Calculations on a Ni dopant on a Cu site ($\mathrm{Ni_{Cu}}$) in YCu$_{2}$O$_{4}$ in C2/c, no. 15 (1 in 8) with r2SCAN+rVV10 yield a density of states within about 0.4 eV of the Fermi level of 0.225 states/eV per atom, a spin polarisation near the Fermi level of 40.07 %, a net spin moment of the cell of 2.999 μB and a largest spin moment on one atom of 0.557 μB.
Calculations on a neutral vacancy on the La sublattice ($\mathrm{V_{La}}$) in La$_{2}$Rh$_{3}$Co$_{2}$B$_{4}$ in Fmmm, no. 69 (33-atom cell) with HSE06 yield a density of states within about 0.4 eV of the Fermi level of 0.167 states/eV per atom.